First-principles data

crystal; symmetry; theory; remark; B0 [GPa]
rhombohedral Al7N3Sb4; R3; PET-OMat-S (machine-learned potential); -; 81
monoclinic Li2SiTe3; Cc; GGA-PBEsol; -; 22
monoclinic Ti2Ni2Pd; C2/m; r²SCAN; doubtful: it relaxed to a cell whose proportions differ from the given one's by over 8%; 165
monoclinic FeCo3Pt2; P2/m; EAM (force field); -; 194